## Pt3Co2Nb10 (Pmn2_1, no. 31)
r2SCAN results
volume: 16.4 Å³ per atom